an O vacancy with added H near the interface of amorphous ZrO2 on amorphous Al2O3, 1.9 Å into the amorphous Al2O3 from interface 1 by TASK (remark: one site in one model; the passivant doesn't stay bonded at the defect; includes a wider rearrangement of the stack; the same calculation in HSE06 missed its lab check) → transition level above valence band of amorphous ZrO2 (+3/+1) 2.42 eV
beta-trisilicon tetranitride, titanium–hydrogen defect pair (Ti_Si–Hᵢ), net spin 0 μB at charge -1 and 1 μB at charge -2 by DD-r2SCAN (remark: such values missed their lab check) → emission width at 0 K (electron capture at charge -1) 0.60 eV, emission width at 0 K (hole capture at charge -2) 0.59 eV
bare Mo(110) slab, C atom (in C2H6NSi; bonded to 3 H and N; one of 2 alike) of reacted SiH3(NMe2) (split into C2H6NSi (on Mo) and 3 × H (on Mo)), coverage 0.89 per nm² by PBEsol ΔSCF on r2SCAN+rVV10 geometries (remark: its lab check passed, but had no case like this; other products may be lower; the hole is probably overscreened in this small cell; a charge-transfer final state, so the main line may lie higher) → core-level C 1s binding energy (from the Fermi level, calibrated to one measured line) 285.74 eV
bare Si(100), with buckled dimers (p(2×2)), reaction HfCp(NMe2)3 → Hf(C5H5)(NMe2)2* + NMe2* (dissociative adsorption), 1.18 nm² cell by r2SCAN+rVV10 (remark: not checked against measurements) → adsorption energy before reaction (negative if bound) -2.12 eV
zinc monoxide, indium–vacancy defect pair (In_Zn–V_O), net spin 0 μB at charge +3 and 1 μB at charge +2, in a metastable form at charge +2 by HSE06 + one-dimensional multiphonon theory (remark: one charge is never the lowest (negative U); the pair isn't bound at some charges; one vibration describes it poorly; from an extrapolated curve; near or past the s-wave limit, so it only shows fast capture; such values missed their lab check badly, and real capture can be far faster) → direct multiphonon capture cross-section at 300 K (electron capture at charge +3) 2.7e-12 cm², direct multiphonon capture cross-section at 150 K (electron capture at charge +3) 4.2e-12 cm², direct multiphonon capture cross-section at 450 K (electron capture at charge +3) 2.3e-12 cm², direct multiphonon capture coefficient at 300 K (electron capture at charge +3) 6.4e-05 cm³/s, activation energy of the capture cross-section near 300 K (electron capture at charge +3) -0.01 eV
4H-carborundum, magnesium–phosphorus defect pair (Mg_Si–P_Si), 4H polytype, charge 0, C1 symmetry, atom: the defect's P, with 4 C as neighbours by r2SCAN meta-GGA → on-site force constant (stiffest axis, with all other atoms held) 35.9 eV/Å², on-site force constant (middle axis, with all other atoms held) 29.2 eV/Å², on-site force constant (softest axis, with all other atoms held) 28.8 eV/Å²
monoclinic HfO2 (P21/c), S on O's site next to Sr on Hf's site, charge -1, spin 1/2, on the O site with 3 Hf at a mean 2.08 Å, about C1 symmetry, nucleus: S with 2 O at 2.33 to 2.56 Å, 3 Hf at 2.44 to 2.73 Å and 1 Sr at 2.92 Å, part of the defect and with the most spin by DD-PBE0 on HSE06 geometries (remark: this charge is never the stable one) → quadrupole coupling eQVzz/h of ³³S -30.5 MHz, net spin on the atom (in its Voronoi cell) 0.572 electrons
amorphous mixed oxide of indium, gallium and zinc in the atomic proportions 1:2:1, O atom (bonded to 3 Ga; 3.20 Å from the defect) at interstitial H (charge -1; as H on metal; nearest metals Zn at 1.6 Å, Ga at 1.8 Å, Ga at 2.6 Å, Ga at 3.2 Å and In at 3.2 Å) by LAK on r2SCAN geometries (remark: such values missed their lab check; a learned potential made the glass; usually not the lowest form at this charge; includes a lasting rearrangement of the glass) → quadrupole coupling C_Q of ¹⁷O 4.79 MHz
vapor-phase ligand metathesis of SiF₄ with SiH(CH₃)₃ giving SiHF₃ and SiF(CH₃)₃ by ωB97X-D3(BJ) → reaction entropy at 298 K and 1 bar 15.3 J/(mol K), zero-point contribution to the reaction enthalpy -0.4 kJ/mol
bare α-quartz SiO₂(0001) with surface bonds closed into ≡Si–O–Si≡ bridges, one impact of a neutral 25 eV Kr atom, incident along the normal, aimed at a point 0.1 Å from the highest Si atom, on a line that passes 1.57 Å from O at the top and 1.51 Å from O 0.1 Å below the top, slab at 0 K, depths below the host's highest atom, negative above it by r2SCAN molecular dynamics (remark: one trajectory, not a mean) → gain in potential energy (at 1.3 fs) -0.03 eV, gain in potential energy (at 9.8 fs) 0.14 eV, gain in potential energy (at 18.4 fs) 1.56 eV, gain in potential energy (at 29.1 fs) 8.59 eV, gain in potential energy (at 35 fs) 13.18 eV, gain in potential energy (at 64.9 fs) 12.40 eV
C on Si's site near the interface of nitrided SiO2 on the polar faces of 4H-SiC, 3.2 Å into the 4H-SiC from interface 1, the Si face, (0001), of 4H-SiC against nitrided SiO2, at a site bonded to 4 C, Fermi level at the VBM of 4H-SiC, against graphite and Si by HSE06 hybrid DFT (remark: one site in one model; not checked against measurements) → formation energy (charge +1) 3.86 eV, formation energy (charge 0) 4.36 eV, formation energy (charge -1) 7.10 eV
amorphous Ga-Zn oxide (Ga:Zn = 2:1), Ga atom (bonded to 5 O; 3.44 Å from the defect) at an O vacancy (charge 0; the missing O was bonded to 2 Ga and 1 Zn; nearest metals Ga at 1.4 Å, Ga at 1.5 Å, Zn at 2.1 Å, Zn at 3.1 Å and Ga at 3.1 Å) by r2SCAN meta-GGA (remark: such values missed their lab check; a learned potential made the glass) → quadrupole coupling C_Q of ⁷¹Ga 19.6 MHz, field-gradient asymmetry η 0.43